First-principles data

Crystal, Symmetry, Functional, Remark, Result
SnS2 on Mo0.5W0.5Se2, -, r2SCAN+rVV10 with HSE06 band edges, -, conduction-band offset (SnS2 minus Mo0.5W0.5Se2) -1.21 eV
single-layer Bi2Te3 contacted by TaS2, -, r2SCAN+rVV10 with HSE06 band edges, "this method failed a lab check: a barrier's change between two contacts, against spectra", p-type barrier height 0.152 eV
cubic Ca3AsBr3, Pm-3m, DFT (r2SCAN), -, total magnetic moment per atom 0.0 μ_B/atom
Mg3TeO6, R-3, DFT (r2SCAN), -, volume per atom 11 Å³ per atom
cubic CoSi(110)/cubic Co(110), -, r2SCAN+rVV10, -, work of separation 4.54 J/m^2; shortest interatomic distance across the interface 2.25 Å; contact potential difference (CPD) 0.447 eV
interface between Ni and Si(001), -, DFT (r2SCAN), -, γ_int -1.03 J/m^2
cubic V(100)/cubic NdCd(100), -, r2SCAN+rVV10, -, work of separation 2.49 J/m^2; shortest interatomic distance across the interface 2.78 Å; contact potential difference (CPD) 0.854 eV
"Fm-3m NbN(100) on Pnma AlO2H(100), fit 2", -, r2SCAN+rVV10, -, shortest interatomic distance across the interface 1.51 Å; interface dipole Δ 0.355 eV